Calculated properties

When the reaction B-O-H* + GaMe3 → B-O-GaMe2* + CH4 (next cycle's ligand exchange; following O-H* + BCl3 → O-BCl2* + HCl and then O-BCl2* + H2O → O-BCl(OH)* + HCl and then O-BCl(OH)* + H2O → O-B(OH)2* + HCl; the grafted B is bonded to one O of the surface) on α-cristobalite SiO2(101) with 4.9 single silanols per nm² (1.63 nm² cell) is calculated with transition-state theory on HSE06-D3(BJ)//r2SCAN+rVV10 (remark: r2SCAN+rVV10 missed its lab check on barriers), the log_10 r for barrier crossing from the gas phase (r in s⁻¹ per unoccupied site, p = 1 Torr, T = 100 °C) is -3.0, the log_10 r for barrier crossing from the gas phase (r in s⁻¹ per unoccupied site, p = 1 Torr, T = 200 °C) is -2.4, the log_10 r for barrier crossing from the gas phase (r in s⁻¹ per unoccupied site, p = 1 Torr, T = 300 °C) is -2.0, the log_10 r for barrier crossing from the gas phase (r in s⁻¹ per unoccupied site, p = 1 Torr, T = 400 °C) is -1.6, the base-10 logarithm of the forward reaction rate constant (s⁻¹) from the adsorbed complex at 100 °C is -0.5 and the base-10 logarithm of the forward reaction rate constant (s⁻¹) from the adsorbed complex at 200 °C is 2.3.